First-principles data

Calculations on MnSnI4 (space group P2/c) with r2SCAN+rVV10 yield a site magnetic moment (max.) of 4.56 μ_B, a saturation magnetization of 0.00 T and a ferromagnetic stabilization energy relative to the lowest competing magnetic order of -2 meV per magnetic atom.
With r2SCAN+rVV10, we obtain for orthorhombic AlTeBr (space group Pnma, No. 62) a calculated electronic band gap of 3.22 eV.
Calculations on a neutral oxygen monovacancy (v_O) in rhombohedral TiVO3 (space group R3c, No. 161) with r2SCAN with the RPA's correction yield an oxygen vacancy energy E_vac with the random-phase approximation (RPA) correction of 6.06 eV.
With r²SCAN, we obtain for orthorhombic ThFe3Al2 (space group Cmmm, No. 65) a shear elastic modulus of 66 GPa and a Young's modulus (Y) of 165 GPa.
Calculations on monoclinic ZnNiGe2O6 (space group C2/c, No. 15) with HSE yield a mean atomic volume of 11.1 Å3/atom.
Calculations on hexagonal LuAP (space group P6_3cm, No. 185) with r²SCAN yield a mean atomic volume of 11.2 Å3/atom.
With RPBE, we obtain for the (010) surface of AuGeSiP3 (space group Cm) a RPBE ΔE_ads(*O) of -0.16 eV, a RPBE-calculated adsorption energy E_ads for CO of -0.08 eV and a RPBE ΔΔE_ads (O − CO) of -0.08 eV.
Calculations on Ga2SiTe (space group I-42d) with r²SCAN yield a mean atomic volume of 25.8 Å3/atom.
Calculations on a neutral bismuth monovacancy (V_Bi) in trigonal BiCuTe2 (space group P3m1, No. 156) (Bi-rich) with r2SCAN+rVV10 yield a defect formation energy of 0.94 eV.
Calculations on Zr3AsO (space group Cmcm) with r²SCAN yield a heat of formation of -1.74 eV atom⁻¹.
Calculations on tetragonal ordered Hg0.5Cd0.25Zn0.25S (space group I-4, No. 82) (carriers: both) with HSE06 with spin-orbit coupling where it matters, over all directions yield an electron band mass of 0.14 mₑ.
Calculations on trigonal Zn35VO36 (space group P3m1, No. 156) with r²SCAN yield a mean atomic volume of 11.9 Å3/atom.
With PBE0, we obtain for orthorhombic NaGdGeO4 (space group Pnma, No. 62) a heat of formation of -2.52 eV atom⁻¹.
With r²SCAN, we obtain for a dilute Ir solute in Nb2C (space group P-3m1) an enthalpy of solution of Ir of 0.96 eV, a ΔH_sol(Ir) at saturation of 2.16 eV and a relaxation volume of the Ir solute of -4.7 Å3.
Calculations on trigonal LiNiBi2 (space group P-3m1, No. 164) with r²SCAN yield a density of 9.21 g/cm^3, a ΔE vs. competing phases of 28 meV atom⁻¹, a crystal binding energy relative to isolated atoms of 2.90 eV atom⁻¹ and a density of states at the Fermi level of 0.30 per eV per atom.
With HSE06, as a correction to r2SCAN+rVV10, we obtain for orthorhombic MgZn2S3(100) (space group Cmc2_1, No. 36) a HSE06 ionisation potential (IP) for the lowest-energy facet of 7.10 eV and an electron affinity χ calculated with HSE06 of 3.22 eV.
With r²SCAN, we obtain for Y3CoAl3 (space group C2/m) a mean atomic volume of 22.2 Å3/atom.
With r2SCAN+rVV10, we obtain for cubic Sr3InO (space group Pm-3m, No. 221) a mean atomic volume of 27.8 Å3/atom.
Calculations on the (110) surface of Cu2In2Te3S (space group C2) with r2SCAN+rVV10 yield an electron affinity (semilocal DFT) of 4.33 eV and a depth of the valence band maximum below the vacuum level in semilocal DFT of 4.91 eV.
With r²SCAN, we obtain for LiGe2N3 (space group Cmc21) a heat of formation of -0.43 eV atom⁻¹.
With r²SCAN, we obtain for trigonal Re2Fe7 (space group P-3m1, No. 164) a density of 11.54 g/cm^3, a ΔE vs. competing phases of 79 meV atom⁻¹, a crystal binding energy relative to isolated atoms of 5.22 eV atom⁻¹ and a density of states at the Fermi level of 0.52 per eV per atom.
Calculations on monoclinic BaMn3O6 (space group C2/m, No. 12) with r²SCAN yield a mean atomic volume of 11.5 Å3/atom.
With r²SCAN, we obtain for orthorhombic Mn2Pd3(011) (space group Cmmm, No. 65) an E_surf of 1.77 J/m².
Calculations on rhombohedral Sr2Zr7O16 (space group R-3, No. 148) with r²SCAN yield a shear elastic modulus of 92 GPa and a Young's modulus (Y) of 237 GPa.
Calculations on orthorhombic holmium orthoferrite(121) (space group Pnma, No. 62) with r2SCAN+U (remark: with the H2O split) yield a ΔE_ads(H2O) at a metal/metalloid cation site of -1.80 eV and an adsorption energy difference (H2O minus NH3) at a metal or metalloid cation site of -0.52 eV.
With r²SCAN, we obtain for the carbon interstitial (C_i) in NiAs-type aluminum phosphide (space group P6_3/mmc, No. 194) a binding energy of a single interstitial C atom of -2.32 eV, a relaxation volume of one C interstitial of 16.3 Å3 and a change in total magnetic moment of the cell on adding one C atom of 0.00 μ_B.
With vdW-DF3-opt2, we obtain for orthorhombic HfSnTe4 (space group Cmc2_1, No. 36) a density of 7.18 g/cm^3 and a ΔE vs. competing phases of 45 meV atom⁻¹.
Calculations on orthorhombic Ti3SnO (space group Cmcm, No. 63) with DFT-LDA yield a bulk modulus K of 158 GPa.
With r²SCAN, we obtain for orthorhombic Mg6GaGe2(013) (space group Immm, No. 71) a work function Φ of 3.65 eV.
With r²SCAN, we obtain for BeGeP2 (space group I-42d) a density of 3.41 g/cm^3, a ΔE vs. competing phases of -41 meV atom⁻¹ and a crystal binding energy relative to isolated atoms of 3.95 eV atom⁻¹.
Calculations on monoclinic ordered ZnGeSb1.875As0.125 (space group C2, No. 5) with HSEsol yield a density of 5.71 g/cm^3 and a ΔE vs. competing phases of 23 meV atom⁻¹.
Calculations on HfTeO5 (space group P21/c) with r2SCAN, averaged at 300 K, over all directions yield an average hole effective mass of 3.65 mₑ.